Simulation summary

Task: estimate the r2SCAN+rVV10 result for MnPdTe4 (C2/m) (element: Te).
Answer: electric field gradient Vzz at the Te site 20.06 10²¹ V/m² and asymmetry parameter of the electric field gradient at the tellurium site 0.14